Formula & Symmetry & System & Functional & Remark & Result \\
\hline
Tl$_2$Ni(H$_2$P$_2$O$_7$)$_2$·2H$_2$O & P$\bar{1}$, no. 2 & - & r²SCAN+U+rVV10 & - & formation energy per atom -1.75 eV/atom \\
Sr2In2O5 & C2/m & - & r2SCAN meta-GGA & - & average phonon frequency of the Sr atoms 151 cm-1; average phonon frequency of the In atoms 167 cm-1; average phonon frequency of the O atoms 367 cm-1 \\
Ba$_3$AlO$_5$ & I4/mcm, no. 140 & - & r2SCAN meta-GGA & has imaginary modes & minimum phonon frequency (negative if imaginary) -184 cm-1 \\
MnGa2AlS6 & C2/c & at 600 K & r2SCAN meta-GGA & - & median free path ℓ of the phonons that carry heat 44 nm; median speed of heat-carrying phonons 3.5 km/s; median lifetime of the phonons responsible for heat conduction 11 ps \\
ordered HfSe$_{1.5}$S$_{0.5}$ & P$\bar{3}$m1, no. 164 & conduction electrons & HSE06 + SOC & - & (PF/τ)_max (300 K) 13 ×10¹⁰ W/(m K² s); (PF/τ)_max (600 K) 47 ×10¹⁰ W/(m K² s); (PF/τ)_max (900 K) 85 ×10¹⁰ W/(m K² s) \\
orthorhombic Ba2MnInS5 & Cmc2_1, no. 36 & - & r²SCAN+rVV10 & has imaginary modes & minimum phonon frequency (negative if imaginary) -15 cm-1; largest phonon frequency in the Brillouin zone 363 cm-1; ω$_{LO}$,max at Γ 361 cm-1 \\
monoclinic YCuSnS3 & P2_1/m, no. 11 & - & r2SCAN meta-GGA & - & static dielectric constant ε$_0$ 20.7 \\
BaSrNF & R3m, no. 160 & 300 K & r2SCAN meta-GGA & - & cubic-to-harmonic force ratio in percent at classical thermal displacements 18; percentage of the inverse lifetime of heat-carrying phonons due to four-phonon collisions 13; off-diagonal contribution to lattice thermal conductivity in percent 7 \\
FeB & Cmcm, no. 63 & - & r2SCAN meta-GGA & - & mean linear expansion coefficient α at 1000 K 9.6 10⁻⁶/K; mean linear expansion coefficient α at 1300 K 9.8 10⁻⁶/K \\
TmAl & Pbcm, no. 57 & - & r2SCAN meta-GGA & - & energy below which phonons contribute half of the electrical resistivity at 77 K 10 meV \\
NaBa$_3$SbO$_6$ & R$\bar{3}$c, no. 167 & - & r2SCAN meta-GGA & - & formation energy relative to the convex hull 0.0 meV atom⁻¹; cohesive energy of the solid 4.96 eV/atom; theoretical density 5.94 g cm⁻³; formation energy E$_f$ calculated with spin–orbit coupling (SOC) -2.518 eV/atom \\
orthorhombic Cs2AgNbSe4 & Fddd, no. 70 & XPS Nb 3d signal, reference: niobium, in space group 229 & r2SCAN meta-GGA & - & binding energy relative to the valence band maximum 204.17 eV; binding energy shift ΔE$_B$ 1.87 eV; core-level shift in the initial-state approximation 0.90 eV; screening contribution to ΔE$_B$ 0.97 eV \\
BaBi$_2$Nb$_2$O$_9$ & I4/mmm, no. 139 & hole transport & r²SCAN + SOC & - & (PF/τ)_max (300 K) 8.2 ×10¹⁰ W/(m K² s); (PF/τ)_max (600 K) 16 ×10¹⁰ W/(m K² s); (PF/τ)_max (900 K) 24 ×10¹⁰ W/(m K² s) \\
Sm$_2$O$_2$Se & P$\bar{3}$m1, no. 164 & - & r2SCAN meta-GGA & - & largest ω$_{LO}$ among the polar modes 545 cm-1 \\
Zn$_5$In$_2$S$_8$ & I$\bar{4}$m2, no. 119 & - & r2SCAN meta-GGA & - & averaged Zn self-IFC 106 N/m; averaged In self-IFC 169 N/m; averaged S self-IFC 144 N/m \\
Bi$_2$ZnO$_4$ & C2/m, no. 12 & - & r²SCAN+rVV10 & has imaginary modes; without LO-TO splitting & highest Γ-point phonon frequency 584 cm-1 \\